Computed values

zincblende SiGe, P_Ge–O_i pair, an ordered alloy, charge 0, spin 1/2, about Cs symmetry, nucleus: Si with 4 Ge at 2.40 to 2.41 Å, 5.99 Å from the atom with the most spin, mean of 2 alike / HSE06 (remark: this charge is never the stable one; probably depends on the cell's size; sensitive to the k-mesh; the isotropic part lacks core polarization) / Fermi-contact hyperfine coupling a for silicon-29 -21.2 MHz / A_dip(²⁹Si) (A∥ = A_iso + 2A_dip) -0.91 MHz
Si2N2O (space group Cmc21, No. 36), B_Si–O_N pair, charge -1, spin 1/2, about C1 symmetry, nucleus: Si with 1 O at 1.61 Å and 3 N at 1.73 to 1.74 Å, 2.74 Å from the atom with the most spin / DD-PBE0 on HSE06 geometries (remark: this charge is never the stable one; the isotropic part lacks core polarization) / Fermi-contact hyperfine coupling a for silicon-29 -20.4 MHz / A_dip(²⁹Si) (A∥ = A_iso + 2A_dip) -0.90 MHz
4H-SiC (space group P63mc), Ca on Si's site, 4H polytype, charge 0, spin 1, on the quasi-cubic site of Si, about Cs symmetry, nucleus: Si with 4 C at 1.86 to 1.91 Å, 1.86 Å from the atom with the most spin, mean of 4 alike / DD-PBE0 on HSE06 geometries (remark: the isotropic part lacks core polarization) / Fermi-contact hyperfine coupling a for silicon-29 12.2 MHz / A_dip(²⁹Si) (A∥ = A_iso + 2A_dip) 0.23 MHz
monoclinic ZrO2 (space group P21/c, No. 14), Cl_O–Si_Zr pair, charge 0, spin 1/2, on the O site with 3 Zr at a mean 2.09 Å, about C1 symmetry, nucleus: Si with 5 O at 1.72 to 1.86 Å and 1 Cl at 2.35 Å, part of the defect, 4.67 Å from the atom with the most spin / DD-PBE0 on HSE06 geometries (remark: this charge is never the stable one; the isotropic part lacks core polarization) / Fermi-contact hyperfine coupling a for silicon-29 -0.13 MHz / A_dip(²⁹Si) (A∥ = A_iso + 2A_dip) -0.07 MHz
Si, Au_Si–Fe_i pair, charge 0, spin 3/2, about Cs symmetry, nucleus: Si with 4 Si at 2.34 to 2.40 Å and 1 Fe at 2.61 Å, 2.61 Å from the atom with the most spin / DD-PBE0 on HSE06 geometries (remark: the isotropic part lacks core polarization) / Fermi-contact hyperfine coupling a for silicon-29 -7.04 MHz / A_dip(²⁹Si) (A∥ = A_iso + 2A_dip) 1.03 MHz
wurtzite AlN (space group P63mc), C on N's site next to Si on Al's site, charge +1, spin 1/2, about Cs symmetry, nucleus: Si with 3 N at 1.78 Å and 1 C at 1.82 Å, part of the defect, 1.82 Å from the atom with the most spin / HSE06 (remark: the isotropic part lacks core polarization) / Fermi-contact hyperfine coupling a for silicon-29 28.6 MHz / A_dip(²⁹Si) (A∥ = A_iso + 2A_dip) -0.32 MHz
baddeleyite-type HfO2, Sc_Hf–Si_Hf pair, charge -2, spin 1/2, about C1 symmetry, nucleus: Si with 3 O at 1.66 to 1.68 Å, part of the defect and with the most spin / r2SCAN on HSE06 geometries (remark: the isotropic part lacks core polarization) / Fermi-contact hyperfine coupling a for silicon-29 -1625 MHz / A_dip(²⁹Si) (A∥ = A_iso + 2A_dip) -60.4 MHz
HfZrO4 (space group Pc, No. 7), Mg_Hf–Si_Hf pair, polar orthorhombic phase, Hf and Zr in alternate (001) planes, charge -1, spin 1/2, about C1 symmetry, nucleus: Si with 4 O at 1.60 to 1.69 Å and 1 Zr at 2.94 Å, part of the defect, 3.24 Å from the atom with the most spin / HSE06 (remark: this charge is never the stable one; the isotropic part lacks core polarization) / Fermi-contact hyperfine coupling a for silicon-29 1.93 MHz / A_dip(²⁹Si) (A∥ = A_iso + 2A_dip) -0.39 MHz
β-Si3N4, C_N–Si_N pair, charge -1, spin 1/2, on the N site with 3 Si at a mean 1.73 Å and the N site with 3 Si at a mean 1.73 Å, about C1 symmetry, nucleus: Si with 3 N at 1.74 to 1.79 Å and 1 C at 1.86 Å, 2.79 Å from the atom with the most spin / PBEsol on HSE06 geometries (remark: this charge is never the stable one; the isotropic part lacks core polarization) / Fermi-contact hyperfine coupling a for silicon-29 -19.7 MHz / A_dip(²⁹Si) (A∥ = A_iso + 2A_dip) -5.07 MHz
zircon (ZrSiO4), H_i–H_i pair, charge +1, spin 1/2, about C1 symmetry, nucleus: Si with 4 O at 1.60 to 1.69 Å, 3.87 Å from the atom with the most spin / DD-PBE0 on HSE06 geometries (remark: this charge is never the stable one; the isotropic part lacks core polarization) / Fermi-contact hyperfine coupling a for silicon-29 -7.55 MHz / A_dip(²⁹Si) (A∥ = A_iso + 2A_dip) -0.50 MHz
quartz (SiO2) (space group P3221, No. 154), Ir_Si center, charge -2, spin 1/2, about C1 symmetry, nucleus: Si with 4 O at 1.58 to 1.65 Å, 2.96 Å from the atom with the most spin / HSE06 (remark: the isotropic part lacks core polarization) / Fermi-contact hyperfine coupling a for silicon-29 -10.4 MHz / A_dip(²⁹Si) (A∥ = A_iso + 2A_dip) -1.46 MHz
HfSiO4 (space group I41/amd), Cu on Hf's site, charge -1, spin 1, about C2v symmetry, nucleus: Si with 4 O at 1.61 to 1.63 Å, 2.67 Å from the atom with the most spin / HSE06 (remark: the isotropic part lacks core polarization) / Fermi-contact hyperfine coupling a for silicon-29 10.6 MHz / A_dip(²⁹Si) (A∥ = A_iso + 2A_dip) 0.67 MHz